r2SCAN predicts that a hydrogen–hydrogen defect pair (H_i–H_i) in zincblende boron nitride (charge 0, C3v symmetry, atom: the defect's H nearest to N, with 1 N and 1 B as neighbours) has a valence angle ∠(N–H–B) of 178 °, a H...N separation to the closest acceptor toward which the N-H bond is directed of 2.03 Å, a R(N···N) to the nearest acceptor faced by the N–H group of 2.8 Å and an angle at H between the donor N and the nearest acceptor (N) that the N-H group faces of 133 °.